Calculated properties

a-Zr0.67W0.28Al0.05 by DFT (r2SCAN) (remark: a learned potential made the glass; some cells are partly ordered) => density 9.10 g/cm³
non-crystalline Ge0.45Si0.18Se0.37 by r²SCAN+rVV10 (remark: a learned potential made the glass) => density 4.298 g/cm³, Young's modulus 43.401 GPa, mean coordination 3.240, mean bond length 2.415 Å, formation energy -0.074 eV/atom